According to r2SCAN+rVV10, C₁₂H₁₂ClN₃O₅ in P1̄, No. 2 has a hole eff. mass (5° from [011̄]) of 2.5 m_0 and a hole eff. mass (9° from [011]) of 24 m_0.
According to r2SCAN meta-GGA, CuGdEuO₄ in I4mm, No. 107 has an ab-plane hole mass of 0.52 m_0.
According to r2SCAN meta-GGA, TlSbB₂O₆ in Cc, No. 9 has an effective hole mass parallel to b of 3.1 m_0, an effective mass of holes at 16° to the a-axis of 4.8 m_0 and a hole effective mass at 16° from the c* axis of 6.7 m_0.
According to r2SCAN+rVV10, Ag2CdSnBr6 in R3 has an ab-plane hole mass of 1.2 m_0 and a hole effective mass along c of 0.95 m_0.
At the r2SCAN+rVV10 level, RbCsCl₆ in P2/m, No. 10 shows a hole eff. mass (23° from [101]) of 4.9 m_0, a hole eff. mass (2° from [101̄]) of 7.8 m_0 and an effective hole mass parallel to b of 10 m_0.
According to r2SCAN+U+rVV10, CrCuCsCl₆ in C2, No. 5 has an effective mass of holes at 7° to the a-axis of 24 m_0.
At the r2SCAN meta-GGA level, TaTiAlO₆ in P4₂nm, No. 102 shows an ab-plane hole mass of 1.7 m_0 and a hole effective mass along c of 2.4 m_0.
According to r2SCAN meta-GGA, Mo₂LuKO₈ in Pbcn, No. 60 has a hole effective mass along c of 2.1 m_0 and a m_h* along a of 2.4 m_0.
According to r2SCAN meta-GGA, UPa₂LiO₈ in F222, No. 22 has an effective hole mass parallel to b of 14 m_0 and a m_h* along a of 19 m_0.
At the r2SCAN meta-GGA level, ZnCuP₂O₇ in P2₁/c, No. 14 shows a hole mass 19° off the bc-plane normal of 7.9 m_0, a hole effective mass at 19° from the c axis of 17 m_0 and an effective hole mass parallel to b of 30 m_0.
According to r2SCAN+rVV10, Bi₂TeSeBr₂ in P3m1, No. 156 has an ab-plane hole mass of 1.1 m_0 and a hole effective mass along c of 1.7 m_0.
At the r2SCAN+U+rVV10 level, C9H10CoO9 in P-1 shows a hole eff. mass (2° from [11̄0]) of 8.1 m_0.
At the r2SCAN meta-GGA level, Na₃SiH₇ in C2/m, No. 12 shows a hole eff. mass (2° from [101]) of 1.2 m_0, an effective hole mass parallel to b of 1.8 m_0 and a hole eff. mass (15° from [101̄]) of 1.9 m_0.
At the r2SCAN meta-GGA level, Gd₃IO₈ in Cmcm, No. 63 shows a m_h* along a of 2.4 m_0, a hole effective mass along c of 3.3 m_0 and an effective hole mass parallel to b of 3.6 m_0.
According to r2SCAN+rVV10, AlGa₂BiSe₆ in C2/c, No. 15 has a hole effective mass at 4° from the c axis of 0.67 m_0, an effective hole mass parallel to b of 2.3 m_0 and a hole mass 4° off the bc-plane normal of 5.2 m_0.
According to r2SCAN meta-GGA, KSO₃Cl in P3̄m1, No. 164 has an ab-plane hole mass of 9.9 m_0.
At the r2SCAN+rVV10 level, InI₃O₉ in R3̄, No. 148 shows an ab-plane hole mass of 6.4 m_0 and a hole effective mass along c of 4.3 m_0.
At the r2SCAN+rVV10 level, RbIBr in I4/mmm, No. 139 shows an ab-plane hole mass of 1.6 m_0 and a hole effective mass along c of 7.4 m_0.
According to r2SCAN+U, VAgF₅ in C2/c, No. 15 has an effective hole mass parallel to b of 3.5 m_0 and a hole effective mass along c of 3.8 m_0.
At the r2SCAN+rVV10 level, C2H6MnO6P2 in P-1 shows a hole eff. mass (7° from [11̄0]) of 2.8 m_0, a hole eff. mass (10° from [101]) of 7.7 m_0 and a hole eff. mass (20° from [111̄]) of 26 m_0.
According to r2SCAN+rVV10, TiSr₂K₄P₄ in Cc, No. 9 has an effective hole mass parallel to b of 3.6 m_0, a hole effective mass at 11° from the c* axis of 4.9 m_0 and an effective mass of holes at 11° to the a-axis of 6.8 m_0.
At the r2SCAN meta-GGA level, Eu₄B₄O₁₁F₂ in C2/c, No. 15 shows a hole effective mass along c of 4.1 m_0, an effective hole mass parallel to b of 11 m_0 and a m_h* along a of 18 m_0.
According to r2SCAN meta-GGA, Ba₂PdP₂O₈ in C2/m, No. 12 has an effective hole mass parallel to b of 1.6 m_0.
According to r2SCAN meta-GGA, ScCsF₄ in Cmcm, No. 63 has a m_h* along a of 2.9 m_0, a hole effective mass along c of 10 m_0 and an effective hole mass parallel to b of 12 m_0.